| compound | symmetry | functional | result |
|---|---|---|---|
| Sn4(PO4)3 | R3c | DFT (r2SCAN) | μ0M 0.036 T; spin polarisation P(EF) -100 % |
| tetragonal intermetallic TiPdCuAu | I-4m2 | DFT (r2SCAN) | μ0M 0.12 T; spin polarisation P(EF) 29 % |
| monoclinic scandium plutonium chloride (ScPuCl5) | C2/c | r2SCAN+rVV10 | μ0M 0.38 T |
| monoclinic intermetallic Ba4RhPd | P2_1/c | DFT (r2SCAN) | μ0M 0.027 T; spin polarisation P(EF) -57 % |
| tetragonal intermetallic Ba4Sr3Au | P4/mmm | DFT (r2SCAN) | μ0M 0.016 T; spin polarisation P(EF) -2 % |
| orthorhombic CaMnO(AsO4) | P2_12_12_1 | r2SCAN+U | μ0M 0.47 T |
| monoclinic C13H9CoN5O5 | C2/c | r2SCAN+rVV10 | μ0M 0.11 T |
| monoclinic copper manganese oxide (CuMn4O8) | C2/m | r2SCAN+U | μ0M 1.00 T |